Simulation summary

AM05 run on Ta2GaC MAX phase (P63/mmc) finished: calculated E_gap = 0.00 eV